Simulation summary

[r2SCAN+rVV10] single N₂ molecule on an intact free-standing monolayer of InSe (remark: bonds of the sheet break open): ZPE corr. at the pass-through TS vs. free gas = 0.036 eV